hybrid DFT (HSE06) run on Bi2CuSbO6 (P21/c) finished: electronic permittivity = 5.47, refractive index = 2.34, birefringence = 0.098, reflectance below the gap = 0.161, electronic polarisability = 19.5 Å³ per formula unit
DFT (r2SCAN) run on boron subarsenide (B6As) finished: electronic permittivity = 7.40, ionic permittivity = 0.35, refractive index = 2.72, birefringence = 0.025, reflectance below the gap = 0.214, electronic polarisability = 10.5 Å³ per formula unit